{"formula": "HfO2", "sg": "Pca21", "case": "Sc on Hf's site next to Sr on Hf's site, in its lowest form at each charge", "xc": "DD-r²SCAN", "remark": "not checked against measurements", "lowest diagonal component of the elastic dipole tensor in its principal axes, for charge state -1 and a Fermi level at the valence band edge (positive if it swells the crystal) [eV]": 14.5, "intermediate principal value of the elastic dipole tensor (positive = expansive) for charge state -1, Fermi level at the VBM [eV]": 20.1, "P_1 in the -1 charge state for E_F = E_v (elastic dipole principal values ordered P_1 ≥ P_2 ≥ P_3, positive for dilatation of the crystal) [eV]": 25.3}
{"formula": "sinoite (Si2N2O)", "case": "pair made of substitutional Al on the Si site and substitutional Al on the Si site, in its lowest form at each charge", "xc": "HSE", "remark": "the supercell may bias an open shell's anisotropy; not checked against measurements", "minimum principal component of the elastic dipole tensor for q = 0 (positive = expansive) [eV]": 7.3, "intermediate eigenvalue of the elastic dipole tensor in charge state 0 (positive for lattice expansion) [eV]": 12.5, "largest principal value of the elastic dipole tensor in charge state 0 (positive for lattice expansion) [eV]": 16.7}
{"formula": "HfZrO4", "sg": "Pc, monoclinic", "case": "pair made of substitutional N on the O site and substitutional Ti on the Hf site, an ordered alloy, in its lowest form at each charge", "xc": "DD-r²SCAN", "remark": "not checked against measurements", "lowest diagonal component of the elastic dipole tensor in its principal axes, for charge state +1 and a Fermi level at the valence band edge (positive if it swells the crystal) [eV]": -6.2, "intermediate principal value of the elastic dipole tensor (positive = expansive) for charge state +1, Fermi level at the VBM [eV]": -1.3, "P_1 in the +1 charge state for E_F = E_v (elastic dipole principal values ordered P_1 ≥ P_2 ≥ P_3, positive for dilatation of the crystal) [eV]": 2.3}
{"formula": "diamond (C)", "case": "pair made of a substitutional Mg impurity and a substitutional Sn impurity, in its lowest form at each charge", "xc": "r²SCAN", "lowest diagonal component of the elastic dipole tensor in its principal axes, for charge state +1 and a Fermi level at the valence band edge (positive if it swells the crystal) [eV]": 34.1, "intermediate principal value of the elastic dipole tensor (positive = expansive) for charge state +1, Fermi level at the VBM [eV]": 75.4, "P_1 in the +1 charge state for E_F = E_v (elastic dipole principal values ordered P_1 ≥ P_2 ≥ P_3, positive for dilatation of the crystal) [eV]": 82.6}
{"formula": "alpha-Al2O3", "sg": "R-3c", "case": "C on O's site next to Hf on Al's site, in its lowest form at each charge", "xc": "r²SCAN", "remark": "the supercell may bias an open shell's anisotropy; not checked against measurements", "minimum principal component of the elastic dipole tensor for q = 0 (positive = expansive) [eV]": 19.1, "intermediate eigenvalue of the elastic dipole tensor in charge state 0 (positive for lattice expansion) [eV]": 25.0, "largest principal value of the elastic dipole tensor in charge state 0 (positive for lattice expansion) [eV]": 29.2}
{"formula": "AlN", "case": "pair made of substitutional Hf on the Al site and interstitial H, in its lowest form at each charge", "xc": "DD-r²SCAN", "remark": "not checked against measurements", "lowest diagonal component of the elastic dipole tensor in its principal axes, for charge state -1 and a Fermi level at the valence band edge (positive if it swells the crystal) [eV]": 14.1, "intermediate principal value of the elastic dipole tensor (positive = expansive) for charge state -1, Fermi level at the VBM [eV]": 19.7, "P_1 in the -1 charge state for E_F = E_v (elastic dipole principal values ordered P_1 ≥ P_2 ≥ P_3, positive for dilatation of the crystal) [eV]": 21.5}
{"formula": "4H-SiC", "case": "pair made of substitutional Ga on the Si site and a C interstitial, in its lowest form at each charge", "xc": "HSE", "remark": "not checked against measurements", "lowest diagonal component of the elastic dipole tensor in its principal axes, for charge state +1 and a Fermi level at the valence band edge (positive if it swells the crystal) [eV]": 15.5, "intermediate principal value of the elastic dipole tensor (positive = expansive) for charge state +1, Fermi level at the VBM [eV]": 19.4, "P_1 in the +1 charge state for E_F = E_v (elastic dipole principal values ordered P_1 ≥ P_2 ≥ P_3, positive for dilatation of the crystal) [eV]": 29.7}
{"formula": "hafnon (HfSiO4)", "case": "substitutional Co on the Hf site, in its lowest form at each charge", "xc": "r²SCAN", "remark": "the supercell may bias an open shell's anisotropy; not checked against measurements", "lowest diagonal component of the elastic dipole tensor in its principal axes, for charge state -2 and a Fermi level at the valence band edge (positive if it swells the crystal) [eV]": 1.8, "intermediate principal value of the elastic dipole tensor (positive = expansive) for charge state -2, Fermi level at the VBM [eV]": 3.1, "P_1 in the -2 charge state for E_F = E_v (elastic dipole principal values ordered P_1 ≥ P_2 ≥ P_3, positive for dilatation of the crystal) [eV]": 9.5}
{"formula": "GaP", "case": "pair made of substitutional Zn on the Ga site and interstitial H, in its lowest form at each charge", "xc": "r²SCAN", "remark": "the pair may not be bound; not checked against measurements", "lowest diagonal component of the elastic dipole tensor in its principal axes, for charge state -2 and a Fermi level at the valence band edge (positive if it swells the crystal) [eV]": 0.0, "intermediate principal value of the elastic dipole tensor (positive = expansive) for charge state -2, Fermi level at the VBM [eV]": 1.9, "P_1 in the -2 charge state for E_F = E_v (elastic dipole principal values ordered P_1 ≥ P_2 ≥ P_3, positive for dilatation of the crystal) [eV]": 2.1}
{"formula": "GaN", "case": "pair made of substitutional Mn on the Ga site and substitutional P on the N site, in its lowest form at each charge", "xc": "HSE", "remark": "not checked against measurements", "minimum principal component of the elastic dipole tensor for q = 0 (positive = expansive) [eV]": 10.3, "intermediate eigenvalue of the elastic dipole tensor in charge state 0 (positive for lattice expansion) [eV]": 21.6, "largest principal value of the elastic dipole tensor in charge state 0 (positive for lattice expansion) [eV]": 21.6}
{"formula": "quartz (SiO2)", "sg": "P3221, trigonal", "case": "pair made of substitutional Ge on the Si site and substitutional N on the O site, in its lowest form at each charge", "xc": "r²SCAN", "remark": "not checked against measurements", "lowest diagonal component of the elastic dipole tensor in its principal axes, for charge state -1 and a Fermi level at the valence band edge (positive if it swells the crystal) [eV]": -0.2, "intermediate principal value of the elastic dipole tensor (positive = expansive) for charge state -1, Fermi level at the VBM [eV]": 0.8, "P_1 in the -1 charge state for E_F = E_v (elastic dipole principal values ordered P_1 ≥ P_2 ≥ P_3, positive for dilatation of the crystal) [eV]": 4.8}
{"formula": "Ge", "case": "pair made of a substitutional Si impurity and interstitial H, in its lowest form at each charge", "xc": "DD-r²SCAN", "lowest diagonal component of the elastic dipole tensor in its principal axes, for charge state +1 and a Fermi level at the valence band edge (positive if it swells the crystal) [eV]": 2.8, "intermediate principal value of the elastic dipole tensor (positive = expansive) for charge state +1, Fermi level at the VBM [eV]": 2.8, "P_1 in the +1 charge state for E_F = E_v (elastic dipole principal values ordered P_1 ≥ P_2 ≥ P_3, positive for dilatation of the crystal) [eV]": 7.3}
{"formula": "BN", "sg": "F-43m, cubic", "case": "pair made of substitutional C on the N site and a N vacancy, in the lowest form on its migration path", "xc": "r²SCAN", "remark": "not checked against measurements", "minimum principal component of the elastic dipole tensor for q = 0 (positive = expansive) [eV]": 0.4, "intermediate eigenvalue of the elastic dipole tensor in charge state 0 (positive for lattice expansion) [eV]": 1.5, "largest principal value of the elastic dipole tensor in charge state 0 (positive for lattice expansion) [eV]": 4.7}
{"formula": "ZrSiO4", "sg": "I41/amd, tetragonal", "case": "interstitial F, in the lowest form on its migration path", "xc": "HSE", "remark": "a rival form or path lies close; not checked against measurements", "lowest diagonal component of the elastic dipole tensor in its principal axes, for charge state +1 and a Fermi level at the valence band edge (positive if it swells the crystal) [eV]": 4.0, "intermediate principal value of the elastic dipole tensor (positive = expansive) for charge state +1, Fermi level at the VBM [eV]": 16.6, "P_1 in the +1 charge state for E_F = E_v (elastic dipole principal values ordered P_1 ≥ P_2 ≥ P_3, positive for dilatation of the crystal) [eV]": 20.3}
{"formula": "monoclinic ZrO2", "sg": "P21/c, monoclinic", "case": "pair made of substitutional Ta on the Zr site and interstitial H, in its lowest form at each charge", "xc": "HSE", "remark": "the supercell may bias an open shell's anisotropy; not checked against measurements", "lowest diagonal component of the elastic dipole tensor in its principal axes, for charge state -1 and a Fermi level at the valence band edge (positive if it swells the crystal) [eV]": -6.8, "intermediate principal value of the elastic dipole tensor (positive = expansive) for charge state -1, Fermi level at the VBM [eV]": 1.0, "P_1 in the -1 charge state for E_F = E_v (elastic dipole principal values ordered P_1 ≥ P_2 ≥ P_3, positive for dilatation of the crystal) [eV]": 4.0}
{"formula": "alpha-quartz GeO2", "case": "interstitial In, in the lowest form on its migration path", "xc": "HSE", "remark": "a rival form or path lies close; not checked against measurements", "lowest diagonal component of the elastic dipole tensor in its principal axes, for charge state +3 and a Fermi level at the valence band edge (positive if it swells the crystal) [eV]": -3.7, "intermediate principal value of the elastic dipole tensor (positive = expansive) for charge state +3, Fermi level at the VBM [eV]": 1.3, "P_1 in the +3 charge state for E_F = E_v (elastic dipole principal values ordered P_1 ≥ P_2 ≥ P_3, positive for dilatation of the crystal) [eV]": 4.1}
{"formula": "zinc-blende GaAs", "sg": "F-43m", "case": "Cu on Ga's site next to interstitial Li, in its lowest form at each charge", "xc": "r²SCAN", "minimum principal component of the elastic dipole tensor for q = 0 (positive = expansive) [eV]": -3.5, "intermediate eigenvalue of the elastic dipole tensor in charge state 0 (positive for lattice expansion) [eV]": 2.4, "largest principal value of the elastic dipole tensor in charge state 0 (positive for lattice expansion) [eV]": 2.6}
{"formula": "InP", "case": "pair made of substitutional Cd on the In site and substitutional S on the P site, in its lowest form at each charge", "xc": "DD-r²SCAN", "minimum principal component of the elastic dipole tensor for q = 0 (positive = expansive) [eV]": 0.0, "intermediate eigenvalue of the elastic dipole tensor in charge state 0 (positive for lattice expansion) [eV]": 0.3, "largest principal value of the elastic dipole tensor in charge state 0 (positive for lattice expansion) [eV]": 0.3}
{"formula": "MgO", "case": "pair made of substitutional N on the O site and substitutional Sc on the Mg site, in its lowest form at each charge", "xc": "HSE", "remark": "the pair may not be bound; the supercell may bias an open shell's anisotropy; not checked against measurements", "lowest diagonal component of the elastic dipole tensor in its principal axes, for charge state +2 and a Fermi level at the valence band edge (positive if it swells the crystal) [eV]": 10.8, "intermediate principal value of the elastic dipole tensor (positive = expansive) for charge state +2, Fermi level at the VBM [eV]": 11.3, "P_1 in the +2 charge state for E_F = E_v (elastic dipole principal values ordered P_1 ≥ P_2 ≥ P_3, positive for dilatation of the crystal) [eV]": 11.3}
{"formula": "beta-Ga2O3", "case": "pair made of substitutional N on the O site and substitutional Zn on the Ga site, in its lowest form at each charge", "xc": "HSE", "remark": "not checked against measurements", "minimum principal component of the elastic dipole tensor for q = 0 (positive = expansive) [eV]": -3.3, "intermediate eigenvalue of the elastic dipole tensor in charge state 0 (positive for lattice expansion) [eV]": 7.5, "largest principal value of the elastic dipole tensor in charge state 0 (positive for lattice expansion) [eV]": 12.4}
{"formula": "Si", "case": "pair made of a substitutional Bi impurity and a substitutional In impurity, in its lowest form at each charge", "xc": "HSE", "minimum principal component of the elastic dipole tensor for q = 0 (positive = expansive) [eV]": 14.8, "intermediate eigenvalue of the elastic dipole tensor in charge state 0 (positive for lattice expansion) [eV]": 16.3, "largest principal value of the elastic dipole tensor in charge state 0 (positive for lattice expansion) [eV]": 16.3}
{"formula": "wurtzite ZnO", "sg": "P63mc", "case": "In on Zn's site next to a vacancy of Zn, in its lowest form at each charge", "xc": "HSE", "remark": "not checked against measurements", "lowest diagonal component of the elastic dipole tensor in its principal axes, for charge state -1 and a Fermi level at the valence band edge (positive if it swells the crystal) [eV]": 1.4, "intermediate principal value of the elastic dipole tensor (positive = expansive) for charge state -1, Fermi level at the VBM [eV]": 7.2, "P_1 in the -1 charge state for E_F = E_v (elastic dipole principal values ordered P_1 ≥ P_2 ≥ P_3, positive for dilatation of the crystal) [eV]": 7.3}
{"formula": "rutile SnO2", "sg": "P42/mnm, tetragonal", "case": "pair made of substitutional Ta on the Sn site and a Sn vacancy, in its lowest form at each charge", "xc": "DD-r²SCAN", "remark": "the supercell may bias an open shell's anisotropy; not checked against measurements", "lowest diagonal component of the elastic dipole tensor in its principal axes, for charge state -2 and a Fermi level at the valence band edge (positive if it swells the crystal) [eV]": 1.9, "intermediate principal value of the elastic dipole tensor (positive = expansive) for charge state -2, Fermi level at the VBM [eV]": 6.5, "P_1 in the -2 charge state for E_F = E_v (elastic dipole principal values ordered P_1 ≥ P_2 ≥ P_3, positive for dilatation of the crystal) [eV]": 14.9}
{"formula": "A-La2O3", "case": "interstitial Zr, in the lowest form on its migration path", "xc": "r²SCAN", "remark": "a rival form or path lies close; the supercell may bias an open shell's anisotropy; not checked against measurements", "lowest diagonal component of the elastic dipole tensor in its principal axes, for charge state +2 and a Fermi level at the valence band edge (positive if it swells the crystal) [eV]": 8.9, "intermediate principal value of the elastic dipole tensor (positive = expansive) for charge state +2, Fermi level at the VBM [eV]": 8.9, "P_1 in the +2 charge state for E_F = E_v (elastic dipole principal values ordered P_1 ≥ P_2 ≥ P_3, positive for dilatation of the crystal) [eV]": 10.6}